[r2SCAN] Hf5Pt2In4 (space group Pnma), (201) surface: surface energy = 1.62 J/m²
[r2SCAN] CuS2SeThTl (space group Cmcm), (010) face: surface energy = 0.15 J/m²
[r2SCAN+rVV10] aluminum iridium telluride (Al3IrTe6) (space group P-31c), (3-1-21) face: surface energy = 0.37 J/m²
[r2SCAN] Ca17CuMo5O36Re (space group P1), (001) face: surface energy = 1.01 J/m²